Simulation summary

Q: What does PBE0-D3(BJ)//ωB97X-D3(BJ) give for gaseous RhBr (name: rhodium monobromide) (remark: not checked against measurements)?
A: The EA (vertical) is 1.48 eV, the adiabatic electron affinity is 1.55 eV and the anion vertical detachment energy is 1.55 eV.

Task: estimate the HSE06 result for P on O's site in α-Al2O3 (space group R-3c) (net spin 0 μB at charge +3 and 1 μB at charge +2, in a metastable form at charge +3) (remark: it has rearranged away from the named sites; one charge is never the lowest (negative U); such barriers missed their lab check, and real ones can be far lower).
Answer: height of the crossing point above the initial-state minimum in the configuration coordinate diagram, electron capture at q = +3 1.31 eV, Marcus barrier height for electron trapping at the defect with charge +3 0.56 eV, hole capture barrier E_b (classical, CCD, initial charge state q = +2) 0.13 eV and nonradiative hole capture barrier in the Marcus approximation, charge state +2 before capture 0.04 eV

Q: What does r²SCAN+rVV10 on r²SCAN geometries give for an extra Bi atom in amorphous SiO2 (Fermi level at mid-gap) (remark: not checked against measurements; a learned potential made the glass)?
A: The equilibrium charge state is 0.00 e.

Task: estimate the transition-state theory on ωB97M-V//PBE0-D3(BJ) with Lindemann falloff result for the gas-phase reaction AlH2(acac) → AlH(CH3C(O)CHC(CH2)O) + H2 (acac: acetylacetonate) (remark: this method missed its lab check on main-group rates).
Answer: log10 of the pressure-dependent rate constant in s⁻¹ at 300 °C and 100 Pa of N2 -5.6

Task: estimate the r²SCAN+rVV10 result for the band of the rock of NH2 bonded to Mo (one mode per cell) at the reacting site after the step O-MoCl4* + NH3 → O-MoCl3(NH2)* + HCl (earlier: MoCl5 binds at O-H and loses Cl as HCl) on alpha-cristobalite SiO2 (101) surface carrying 4.9 × 10¹⁴ single silanols/cm² (cell area 1.6 nm²) (remark: such values missed their lab check in r2SCAN+rVV10; the product may have lower forms).
Answer: band position (harmonic approximation) 759 cm^-1 and vibrational wavenumber in the harmonic approximation with hydrogen exchanged for deuterium 577 cm^-1

Q: What does r²SCAN ΔSCF on r²SCAN+rVV10 geometries give for a surface Mo atom (bonded to H and 10 Mo, and to C of the adsorbate; level with the adsorbate-free surface's top heavy atom; one of 4 alike) beside intact adsorbed HfCp2Me2 on Mo(110) (clean surface) (adsorbed at an areal density of 0.89/nm²) (remark: its lab check passed, but had no case like this; partly dissociated, with a bond stretched by over 18%; at best metastable, as a reacted form is lower)?
A: The Mo 3d5/2 BE (vs. E_F, one-point calibration to experiment) is 227.74 eV, the Mo 3d5/2 BE shift from the substrate signal is -0.16 eV, the initial-state component of the Mo 3d5/2 binding energy shift with respect to the substrate line is -0.05 eV and the final-state component of the Mo 3d5/2 CLS (referenced to the substrate line) is -0.11 eV.

Task: estimate the rev-vdW-DF2 result for adsorbed SiN on Si-terminated TaSi2(10-12).
Answer: nearest-neighbour N_ads–Si_surf distance 1.81 Å, nearest-neighbour N_ads–Ta_surf distance 2.17 Å, shortest adsorbate-surface Si-Si bond length 2.60 Å, nearest-neighbour Si_ads–Ta_surf distance 2.95 Å and d_N–Si of the adsorbed species 1.80 Å

Task: estimate the PBEsol result for Rh(3 5 4) (space group Fm-3m) (stepped surface with (111) terraces, unreconstructed) (remark: not checked against measurements).
Answer: γ_surf 2.74 J m-2

Task: estimate the HSE06 result for Ge on Al's site next to interstitial H in wurtzite AlN (space group P63mc) (in its lowest form at each charge) (remark: the pair may not be bound; not checked against measurements).
Answer: ε(0/-2) − E_VBM at ΔV/V = -1.5% (hydrostatic) 5.209 eV, ε(0/-2) − E_VBM at ΔV/V = +1.5% (hydrostatic) 5.012 eV, thermodynamic transition level ε(0/-2) relative to the valence band maximum under -2% biaxial strain in the (001) plane 5.383 eV, thermodynamic transition level ε(0/-2) relative to the valence band maximum under +2% biaxial strain in the (001) plane 4.748 eV, thermodynamic transition level (0/-2) relative to the valence band maximum, uniaxial stress along [100] giving -1% strain, energetically preferred orientation 5.164 eV and thermodynamic transition level (0/-2) relative to the valence band maximum, uniaxial stress along [100] giving +1% strain, energetically preferred orientation 5.048 eV

Task: estimate the r2SCAN result for a C vacancy defect next to a Si vacancy defect in 3C-SiC (space group F-43m) (minimum-energy configuration at every charge state) (remark: one charge would lose its carrier to a band; not checked against measurements).
Answer: (-/0) defect level above the top of the valence band 1.72 eV, rate of change with pressure of E_T − E_V for the (0/-1) level 0 meV/GPa and pressure dependence of the (0/-1) level depth below E_C, d(E_C − E_T)/dP -3 meV/GPa

Task: estimate the ωB97M-V//ωB97X-D3(BJ) result for the gas-phase dissociation Hf(NMe2)(OMe) → Hf(NMe2) + OCH3 (remark: not checked against measurements).
Answer: BDE at 0 K 5.09 eV

Task: estimate the r²SCAN+rVV10 on rescaled rev-vdW-DF2 geometries result for F out-diffusion at the Al/Sc-terminated Al3Sc(111) surface (F coverage 1.1 nm⁻², lowest-energy subsurface site (depth ≤ 2.15 Å) → lowest-energy adsorption site) (remark: not checked against measurements).
Answer: energy barrier for the entire pathway, neglecting zero-point vibrational energy 0.11 eV